Simulation summary

Co1 Mn3 P12 Th1 in R-3, rhombohedral
functional: r2SCAN meta-GGA
modulus of rigidity (G): 126 GPa
E-modulus: 297 GPa